Crystal & Space group & Case & Method & Average Zn 2p3/2 binding energy in the initial-state approximation [eV] & Site-to-site spread (max − min) of Zn 2p3/2 binding energies in the initial-state approximation [eV] \\
\hline
Ca2ZnP2 & Cmc21 & element: Zn & r²SCAN, initial state alone & 1020.99 & 0.00 \\